Simulation summary

We ran r²SCAN+rVV10 with HSE06 band edges on a rhombohedral Ba2NF(10-14)/cubic platinum diphosphide (100) junction and found that its valence offset (film less substrate) is -1.07 eV and its conduction offset (film less substrate) is -0.98 eV.
We ran r²SCAN+rVV10 with HSE06 band edges on an orthorhombic scandium aluminate (110)/rhombohedral gallium oxide (0001) junction and found that its valence offset (film less substrate) is -0.29 eV and its conduction offset (film less substrate) is 1.61 eV.
We ran r²SCAN+rVV10 with HSE06 band edges on a tetragonal InGaSb2(100) [zincblende (110)]/cubic cadmium selenide (110) junction (remark: not checked against measurements) and found that its valence offset (film less substrate) is 1.49 eV and its conduction offset (film less substrate) is 0.21 eV.
We ran HSE06 on a tetragonal AlInAs2(112) [zincblende (110)]/cubic aluminum arsenide (110) junction (remark: not checked against measurements) and found that its valence offset (film less substrate) is 0.40 eV and its conduction offset (film less substrate) is -0.16 eV.